SevenNet-l3i5 (machine-learned potential) gives BrF4Li [I-4] a G_VRH of 4.66 GPa, a modulus of elasticity (Hill average) of 10.84 GPa, a single-crystal elastic constant C11 of 19.05 GPa, a single-crystal elastic constant C12 of -7.77 GPa, a single-crystal elastic constant C13 of 2.34 GPa and a single-crystal elastic constant C33 of 18.52 GPa.
EAM (force field) predicts that AlMo4W [C2/m] has a G_VRH of 96.94 GPa, a modulus of elasticity (Hill average) of 252.3 GPa, a highest Γ-point phonon frequency of the simulation cell of 310.2 1/cm, an excess enthalpy over a mechanical mixture of C2/m Mo5Al and C2/m W5Al of -16.94 meV per atom, a ν_VRH of 0.301 and a longitudinal sound velocity v_l (polycrystalline) of 5.752 km/s.
HSE06 gives Rb3NbSe2Te2 [Fmm2] a G_VRH of 4.88 GPa, a modulus of elasticity (Hill average) of 12.91 GPa, a ν_VRH of 0.323, a longitudinal sound velocity v_l (polycrystalline) of 2.205 km/s, a polycrystalline transverse sound velocity of 1.127 km/s and a Debye characteristic temperature from elastic data of 108.8 K.
PBEsol gives AlO2SY [P4mm] a G_VRH of 68.55 GPa, a modulus of elasticity (Hill average) of 173.9 GPa, a single-crystal elastic constant C11 of 247.8 GPa and a single-crystal elastic constant C12 of 111.0 GPa.
SevenNet-0 (machine-learned potential) gives AlCo8Ga4Mn3 [Pm-3m] a G_VRH of 60.55 GPa, a modulus of elasticity (Hill average) of 164.1 GPa, a highest Γ-point phonon frequency of the simulation cell of 308.0 1/cm, an excess enthalpy over a mechanical mixture of Fm-3m Co2MnGa and Fm-3m Co2AlGa of 13.50 meV per atom, a ν_VRH of 0.355 and a longitudinal sound velocity v_l (polycrystalline) of 5.698 km/s.
rVV10 gives AsNbO4 [P-1] a G_VRH of 34.83 GPa, a modulus of elasticity (Hill average) of 85.91 GPa and a ν_VRH of 0.233.
HISS gives O4SnV [Cmmm] a G_VRH of 133.2 GPa, a modulus of elasticity (Hill average) of 342.4 GPa, a maximum site-projected spin moment of 0.870 μB, a ν_VRH of 0.286, a longitudinal sound velocity v_l (polycrystalline) of 8.541 km/s and a polycrystalline transverse sound velocity of 4.678 km/s.
PBEsol predicts that Zn2SnGeW2O12 [P-3] has a G_VRH of 89.91 GPa, a modulus of elasticity (Hill average) of 234.6 GPa, a highest Γ-point phonon frequency of the simulation cell of 840.7 1/cm, an excess enthalpy over a mechanical mixture of P-31c ZnSnWO6 and P-31c ZnGeWO6 of -0.102 meV per atom, a ν_VRH of 0.305 and a longitudinal sound velocity v_l (polycrystalline) of 6.478 km/s.
PET-MAD-S 1.6+D3(BJ) (machine-learned potential) predicts that Bi2CsNa5 [P3m1] has a G_VRH of 10.29 GPa, a modulus of elasticity (Hill average) of 24.89 GPa, a single-crystal elastic constant C11 of 36.65 GPa, a single-crystal elastic constant C12 of 10.56 GPa, a single-crystal elastic constant C13 of 2.00 GPa and a single-crystal elastic constant C33 of 28.82 GPa.
PET-OMat-S (machine-learned potential) gives Al7Ga2W2 [C2/m] a G_VRH of 46.84 GPa, a modulus of elasticity (Hill average) of 123.1 GPa, a ν_VRH of 0.314, a longitudinal sound velocity v_l (polycrystalline) of 5.178 km/s, a polycrystalline transverse sound velocity of 2.698 km/s and a Debye characteristic temperature from elastic data of 354.3 K.
PET-OMAD-S+D3(BJ) (machine-learned potential) gives In6S3Se2Te [Cm] a G_VRH of 16.75 GPa, a modulus of elasticity (Hill average) of 43.08 GPa and a ν_VRH of 0.286.
PET-OMat-S (machine-learned potential) predicts that Ag4Hg2I4SSe [Cm] has a G_VRH of 6.09 GPa, a modulus of elasticity (Hill average) of 16.46 GPa, a highest Γ-point phonon frequency of the simulation cell of 306.2 1/cm, an excess enthalpy over a mechanical mixture of Cmc21 Ag2HgSI2 and Cmc21 Ag2HgSeI2 of 0.360 meV per atom, a ν_VRH of 0.351 and a longitudinal sound velocity v_l (polycrystalline) of 2.114 km/s.
MACE-MPA-0 (machine-learned potential) gives AsHgSbSr2 [Cmc2_1] a G_VRH of 16.15 GPa, a modulus of elasticity (Hill average) of 41.77 GPa, a ν_VRH of 0.293, a longitudinal sound velocity v_l (polycrystalline) of 3.017 km/s, a polycrystalline transverse sound velocity of 1.633 km/s and a Debye characteristic temperature from elastic data of 172.0 K.
PBEsol gives ScTe3Y [P2_1/m] a G_VRH of 17.10 GPa, a modulus of elasticity (Hill average) of 43.42 GPa, a ν_VRH of 0.270, a longitudinal sound velocity v_l (polycrystalline) of 3.149 km/s and a polycrystalline transverse sound velocity of 1.769 km/s.
EAM (force field) predicts that Cu2Au7 [P-31m] has a G_VRH of 33.90 GPa, a modulus of elasticity (Hill average) of 95.07 GPa, a single-crystal elastic constant C11 of 219.1 GPa, a single-crystal elastic constant C12 of 140.4 GPa, a single-crystal elastic constant C13 of 127.3 GPa and a single-crystal elastic constant C33 of 232.5 GPa.
SevenNet-0 (machine-learned potential) predicts that Pt2NiCu9 [P-3m1] has a G_VRH of 43.68 GPa, a modulus of elasticity (Hill average) of 119.9 GPa, a single-crystal elastic constant C11 of 228.6 GPa, a single-crystal elastic constant C12 of 127.1 GPa, a single-crystal elastic constant C13 of 115.1 GPa and a single-crystal elastic constant C33 of 233.8 GPa.